Q: What does DD-RSH-CAM with spin-orbit coupling give for NaI3Br3 (space group #1)?
A: The calculated E_gap is 2.65 eV.

Task: estimate the DFT-HSE06 result for AlBeRe3Si4 (space group #44).
Answer: calculated E_gap 0.43 eV